Computed values

crystal; symmetry; case; method; result
PtSc6S2; P-62m; -; HSE06 hybrid DFT; theoretical energy band gap 0.00 eV
Rb6O2ClBr; Cmmm; -; HSE06 hybrid DFT; theoretical lowest direct bandgap 1.736 eV
Au2MoO4; Fd-3m; -; DFT-LDA; hole effective mass m_h* harmonically averaged over directions 2.441 m₀
In2Sc5N7; C2/m; C2/m order with 33% unlike pairs; HSEsol; theoretical energy band gap 1.63 eV